Crystal & System & Theory & Remark & Result \\
\hline
interstitial B at the Σ9 (221)[1-10] symmetric tilt grain boundary in fluorite CoSi2 & one impurity atom per 1.27 nm² & PBEsol & not checked against measurements & Rice-Wang embrittlement energy per solute atom, signed negative for embrittlers and positive for cohesion enhancers, solute not redistributed after cleavage -0.19 eV \\
indium at the Σ3 (112)[1$\bar{1}$0] symmetric tilt grain boundary in fcc copper & one impurity atom per 0.63 nm² & PBEsol & only its sign in r2SCAN was checked against measurements & change in Griffith work of interfacial separation per solute atom (Rice-Wang, negative if embrittling), solute at the energetically preferred site on either fracture surface -0.91 eV \\